Calculated properties

1. amorphous form of InGaZnO<sub>4</sub>, Zn atom (bonded to 4 O; 3.77 Å from the defect) at an O vacancy (charge 0; the missing O was bonded to 1 In and 2 Zn; nearest metals Zn at 1.9 Å, In at 1.9 Å, Zn at 2.3 Å, Ga at 2.8 Å and Ga at 3.0 Å): LAK on r²SCAN geometries (remark: such values missed their lab check; a learned potential made the glass) C_Q(⁶⁷Zn) -15.8 MHz
2. trigonal silica (P3<sub>1</sub>21), α-quartz, uniaxial compression along [0001], all other stress components relaxed: DFT (r2SCAN) energy increase ΔE over the unstrained state at 12% compressive strain 65.8 meV/atom
3. a-HfO<sub>2</sub> (6.7 OH/nm²), O atom (in CHO2; bonded to C, and to Hf of the surface; one of 2 alike) of reacted HCOOH (split into CHO2 (on Hf) and H (on O)), 0.84 nm⁻² coverage: HSE06 ΔSCF on r²SCAN+rVV10 geometries (remark: not checked against measurements; one small patch, and a learned potential made the glass; other products may be lower) O 1s core-level shift (CLS) from the line of O bound to C in gas-phase HCOOH -2.59 eV
4. reaction MeCpH* → (MeCp)* + H* on Ru(0001), MeCpH: 1-methylcyclopentadiene: harmonic transition-state theory on r²SCAN+rVV10//rev-vdW-DF2 (remark: the same calculation in rev-vdW-DF2 missed its lab check on barriers) log10 k<sub>f</sub>(200 °C) in s⁻¹ 11.5, log10 k<sub>f</sub>(300 °C) in s⁻¹ 11.9, log10 k<sub>f</sub>(400 °C) in s⁻¹ 12.1, log₁₀(k_−1/s⁻¹), reverse step, per site with θ = 1 for each reacting adsorbate, T = 300 °C 4.0, base-10 logarithm of the reactive sticking coefficient at 300 °C 0.0
5. cubic boron nitride, point defect Na<sub>B</sub>: hybrid DFT (HSE06) emission FWHM at room temperature for electron capture in charge state -1 0.66 eV
6. graphene-supported Sb_5 cluster, unreacted adsorbed state: r²SCAN+rVV10 (remark: this method missed its lab check) energy of the heaped or upright form less the flat-lying form -0.86 eV
7. gadolinium-doped ZrO<sub>2</sub>, monoclinic P21/c polymorph, 18.8% cation-site substitution, 4.69% of O sites vacant as compensation, cell and ions relaxed to zero stress, single Zr<sub>26</sub>Gd<sub>6</sub>O<sub>61</sub> SQS cell: hybrid DFT (HSE06) (remark: not checked against measurements) min(a<sub>pc</sub>, b<sub>pc</sub>, c<sub>pc</sub>) 5.229 Å, middle pseudocubic lattice parameter 5.241 Å, longest pseudocubic axis 5.366 Å
8. SiH<sub>2</sub>I adsorbed on the Si-terminated CoSi<sub>2</sub>(111) surface pre-covered by 6.3 I nm⁻², A = 1.12 nm²: rev-vdW-DF2 closest Si(ads)–Co(surf) contact 2.29 Å, shortest bond between an Si atom of the adsorbate and an Si atom of the surface 2.88 Å, r<sub>max</sub>(Si–H), adsorbate-internal bonds 1.50 Å, Si–I bond length in the adsorbate 2.61 Å
9. bare, unpassivated (110) RuAl, surface Ru atom (bonded to H, 6 Al and 4 Ru, and to Si of the adsorbate; 0.1 Å above the adsorbate-free surface's top heavy atom; one of 2 alike) beside reacted SiH3 (split into SiH (on Ru) and 2 × H (on Ru)), 1.00 nm⁻² coverage: RPBE ΔSCF on r²SCAN+rVV10 geometries (remark: its lab check passed, but had no case like this; its calibration, in a metal, may not carry over; other products may be lower) BE(Ru 3d5/2) relative to the Fermi edge with single-line experimental calibration 279.08 eV
10. slab of Si<sub>0.5</sub>Ge<sub>0.5</sub>(100) with OH and H bonded to the Si and Ge atoms of each dimer, respectively, on alternating sides of the row, etch step (*Ge)(*GeH)(*Si)Si(OH) + HF(g) + HF(g) → (*Ge)(*GeH)SiF(OH) + *SiH + HF(g) (HF breaking the Si-Si back bond, with a second HF as the proton's relay), Si site, nearest neighbors before the step: O 1.66 Å, Si 2.36 Å, Ge 2.40 Å, Ge 2.47 Å, bond broken: 2.36 Å, cell area: 1.22 nm²: HSE06-D3(BJ)//r²SCAN+rVV10 (remark: its k-points omit Γ, so the gap may be too wide; one random arrangement of the alloy) computed thin-slab bandgap (before the etch step, surface states included) 1.89 eV, E<sub>HOMO</sub> − E<sub>vac</sub> of the slab before reaction -4.99 eV, slab conduction band minimum (CBM) including surface states, relative to vacuum, before reaction -3.10 eV, computed band gap E<sub>g</sub> of the thin slab after reaction (surface states included, any gas-phase product removed) 2.07 eV, highest occupied energy level of the slab relative to vacuum after the reaction step and removal of any gaseous product -5.24 eV, position of the slab's lowest empty electronic level after the step and loss of any gaseous product (vacuum level set to zero) -3.17 eV
11. 3C-silicon carbide (F-43m), point defect Y<sub>Si</sub>, q = -1, without phonon-carrier scattering: PBEsol (partly with r²SCAN force constants) + T-matrix and Boltzmann transport (remark: the same calculation in r2SCAN missed its lab check on dopants that give free carriers; the defect's scattering is probably a little low; may not be converged in the phonon mesh; from a small supercell, whose images affect the defect strongly) defect concentration for a 10% reduction in lattice thermal conductivity at room temperature 1.5e+18 cm^-3, defect concentration for a 50% reduction in lattice thermal conductivity at room temperature 4.7e+19 cm^-3
12. gas-phase dissociative electron attachment e⁻ + IrCp(C2H4)2 → Ir(C2H4)2⁻ + Cp: PBE0-D3(BJ)//ωB97X-D3(BJ) (remark: not checked against measurements) thermodynamic threshold (T = 0 K) 2.95 eV
13. NiCp2 adsorbed on bare Mo(110), coverage 0.89 per nm², reacted: split into NiC10H9 (on Mo) and H (on Mo), 6 Ni-C and 1 C-H bonds opened: vdW-DF2 (remark: the same calculation in r2SCAN+rVV10 missed its lab check; other products may be lower) reactive adsorption energy from the gas (negative if exothermic) -3.39 eV
14. Ru(0001) under a methylated silica monolayer that faces it with 4 hydroxyl groups per Si8O12 cell, a model of a low-k dielectric: DFT (r2SCAN) (remark: not checked against measurements; an idealized interface) work of adhesion, W<sub>ad</sub> 0.143 J/m^2
15. diamond cubic Si (Fd-3m), interstitial Ta, charge 0, spin 1/2, about C3v symmetry, nucleus: Si with 4 Si at 2.32 to 2.35 Å, 4.84 Å from the atom with the most spin: r²SCAN on HSE06 geometries (remark: sensitive to the k-mesh; the isotropic part lacks core polarization) Si-29 contact hyperfine constant -54.1 MHz, anisotropic ²⁹Si hyperfine constant b (A∥ = a + 2b) -4.61 MHz
16. CH<sub>3</sub>* → CH<sub>2</sub>* + H* on the N-terminated ε-TaN(10-11) surface: RPBE//rev-vdW-DF2 activation energy (E<sub>a</sub>) relative to the adsorbed reactant state 0.72 eV
17. CoZn13 (C2/m), r2SCAN structure, axes c < b < a: DFT (r2SCAN) average Fermi velocity 9.34 ×10⁵ m/s
18. zinc telluride, point defect H<sub>i</sub>, lowest-energy configuration for each charge state: DFT (r2SCAN) (remark: not checked against measurements) lowest eigenvalue of the elastic dipole tensor in charge state +1, with the Fermi level at the VBM (positive for lattice expansion) 5.0 eV, middle principal elastic dipole moment at charge +1, Fermi level at VBM (sign convention: positive expands the crystal) 5.0 eV, largest principal value of the elastic dipole tensor in charge state +1 with the Fermi level at the VBM (positive for lattice expansion) 6.8 eV
19. reaction HiPr-amd* → iPr-amd* + H* on Al-terminated θ-CuAl2(001), HiPr-amd: N,N'-diisopropylacetamidine, iPr-amd: N,N'-diisopropylacetamidinate: harmonic transition-state theory on optB88-vdW//rev-vdW-DF2 (remark: the same calculation in rev-vdW-DF2 missed its lab check on barriers) log10 k<sub>f</sub>(200 °C) in s⁻¹ 3.8, log10 k<sub>f</sub>(300 °C) in s⁻¹ 5.6, log10 k<sub>f</sub>(400 °C) in s⁻¹ 6.8, log₁₀(k_−1/s⁻¹), reverse step, per site with θ = 1 for each reacting adsorbate, T = 300 °C 0.7, base-10 logarithm of the reactive sticking coefficient at 300 °C 0.0
20. SiO2 on Si0.75Ge0.25(001) strained to Si, Si atom (bonded to 1 O at 1.66 Å, 2 Si at 2.36 to 2.60 Å and 1 Ge at 2.40 Å; 1.4 Å from the defect's centre; 0.8 Å into the Si0.75Ge0.25 from the interface) at an O vacancy (charge 0; 0.3 Å into the Si0.75Ge0.25 from the interface) in a stack: r²SCAN ΔSCF on HSE06 geometries (remark: atoms' shifts narrowly missed their lab check; one small model of the interface; the alloy is an ordered stand-in; the frozen core made Si's shifts 12% too large in test molecules) Si 2p core-level shift relative to the mean binding energy inside defect-free Si<sub>0.75</sub>Ge<sub>0.25</sub> 1.18 eV
21. product complex of the gas-phase reaction Ru(C2H5)Cp(CO)2 + SiCl(OSiH3)3 → RuCpCl(CO)2 + Si(OSiH3)3(CH2CH3), singlet; second reactant: a molecular model of a chloride; surface modeled: silica: ωB97X-D3(BJ) distance between the Ru and C atoms whose bond is broken in the reaction 4.58 Å, Ru-C Mayer bond order (bond broken by the reaction) 0.00, distance between the Si and Cl atoms whose bond is broken in the reaction 4.06 Å, Si-Cl Mayer bond order (bond broken by the reaction) 0.00, Ru–Cl distance (bond formed in the reaction) 2.37 Å, Ru-Cl Mayer bond order (bond formed by the reaction) 0.82
22. non-crystalline In–Ga–Zn oxide with [In]:[Ga]:[Zn] = 2:1:2, O atom (neighbours Zn at 1.85 Å (which has 4 O), Zn at 1.90 Å (4 O), In at 2.11 Å (5 O)), quenched structure 4, no defects, broadening of 1 eV, energy axis shifted so the ZnO peak matches experiment: r²SCAN with half a core hole (remark: not checked against measurements; a learned potential made the glass) σ<sub>peak</sub> (O K-edge absorption, 1st of 2 peaks) 1.14 Mb, σ<sub>peak</sub> (O K-edge, 2nd of 2 peaks) 0.91 Mb
23. an O vacancy near the interface of amorphous HfO2 on amorphous InGaZn4O7, 2.7 Å into the amorphous InGaZn4O7 from interface 1, at a site bonded to 1 Ga + 3 Zn: DFT (r2SCAN) (remark: one site in one model; one charge is only metastable; the glass itself may hold the carrier; includes a wider rearrangement of the stack; not converged with the cell's size; a lower structure may be missing; the same calculation in HSE06 missed its lab check) Fermi level above the amorphous InGaZn<sub>4</sub>O<sub>7</sub> VBM at which charge states +2 and 0 have equal formation energy 1.92 eV
24. bare W(110) surface, Mo(CO)6 adsorbed on a full inhibitor layer of octylphosphonic acid (bound by OctPO3H2 → PC8H18O3* + ½ H2; 5.4 per nm²), supercell area of 1.48 nm²: transition-state theory on rev-vdW-DF2//r²SCAN+rVV10 (remark: not checked against measurements; with estimated vibrations) Arrhenius activation energy E<sub>a</sub>,des for desorption of the intact molecule, T = 250 °C 0.36 eV, base-10 logarithm of the rate constant for desorption of the intact molecule in s⁻¹ at 150 °C 12.1, base-10 logarithm of the rate constant for desorption of the intact molecule in s⁻¹ at 250 °C 13.0